Within ωB97M-V//ωB97X-D3(BJ), the gas-phase dissociative electron attachment e⁻ + VEt4 → VEt3⁻ (rearranged) + C2H5 (remark: not checked against measurements) is found to have a thermochemical threshold at 0 K of 1.04 eV.
Within PBEsol, diffusion of the pair of substitutional Si and a vacancy on Rh sites along the Σ3 (112)[1-10] symmetric tilt grain boundary in CsCl-type RhAl (remark: not checked against measurements; the defect's lowest form includes an antisite, and might come apart; a path might leave an antisite behind) is found to have a migration barrier along [1-10] of 3.57 eV, a migration barrier along [11-1] of 3.74 eV, an excess migration barrier over bulk for the easiest direction of 0.12 eV and a migration barrier in the easiest direction minus the bulk's, plus the segregation energy of -1.50 eV.
the reaction Co(iPr-amd)2(g) + 2/3 Si3H8(g) → CoSi2(s) + 2 CH3CH(CH3)NCCH2(g) + 2 CH3CN(g) + C2H4(g) + 17/3 H2(g) (iPr-amd: N,N'-diisopropylacetamidinate) was studied in ωB97M(2) with measured sublimation enthalpies and rev-vdW-DF2's formation energy of the solid (remark: the same calculation in ωB97M-V missed its lab check), where its enthalpy change of the reaction at 298 K equals 4.17 eV.
An O atom (bonded to 4 In; 3.59 Å from the defect) at an O vacancy holding one H (charge +1; as H on metal; the missing O was bonded to 4 In; nearest metals In at 2.0 Å, In at 2.1 Å, In at 2.2 Å, In at 2.9 Å and In at 3.5 Å) in In2O3 in the amorphous state was studied in r2SCAN (remark: such values missed their lab check; a learned potential made the glass), where its C_Q (e²qQ/h) of ¹⁷O equals 4.61 MHz and its asymmetry parameter of the nuclear quadrupole interaction equals 0.24.
N at the C position complexed with Ti at the Si position in 4H-silicon carbide [#186] (4H polytype, charge 0, spin 1/2, on the hexagonal site of C and the quasi-cubic site of Si, about Cs symmetry, nucleus: C with 3 Si at 1.83 to 1.85 Å and 1 Ti at 2.02 Å, 2.02 Å from the atom with the most spin, mean of 2 alike) was studied in HSE06, where its smallest-magnitude principal value of the ¹³C hyperfine tensor equals -8.93 MHz, its intermediate-magnitude principal value of the ¹³C hyperfine tensor equals -10.2 MHz, its largest-magnitude principal value of the ¹³C hyperfine tensor equals -11.2 MHz and its core contribution to A_iso(¹³C) equals 2.22 MHz.
A surface Hf atom (bonded to 6 O, and to N of the adsorbate; 1.5 Å below the adsorbate-free surface's top heavy atom; one of 2 alike) beside intact adsorbed Mo(NtBu)2(NMe2)2 on hydroxylated m-HfO2(-111) with terminal and bridging OH coverages of 2.3 and 2.3 nm⁻² (surface coverage 0.57 nm⁻²) was studied in r²SCAN ΔSCF on r²SCAN+rVV10 geometries (remark: its lab check passed, but had no case like this; its calibration, in a metal, may not carry over; less sure for a transition metal in a compound), where its BE(Hf 4f7/2) relative to E_vac of the surface prior to adsorption (single-line experimental calibration) equals 21.26 eV.
An In atom (bonded to 5 O; 3.95 Å from the defect) at an O vacancy (charge +2; the missing O was bonded to 2 Ga and 1 Zn; nearest metals Ga at 1.8 Å, Zn at 1.9 Å, Ga at 2.7 Å, Ga at 2.7 Å and Ga at 3.4 Å) in amorphous In-Ga-Zn oxide (In:Ga:Zn = 2:1:1) was studied in HSE06 on r²SCAN geometries (remark: such values missed their lab check, which had only other elements; a learned potential made the glass), where its ¹¹⁵In C_Q equals -331 MHz.
The band of the Si-N stretch of NH2 bonded to Si (mixed with the motion of the slab's own bonds; 7 modes per cell) at the reacting site before the step N-H* + HfI4 → N-HfI3* + HI on β-Si3N4(0001) with 6.0 NH2 and 6.0 NH per nm² (1.5 nm² cell) was studied in r²SCAN+rVV10 (remark: not checked against measurements), where its IR intensity per cell with the field normal to the surface equals 160 km/mol.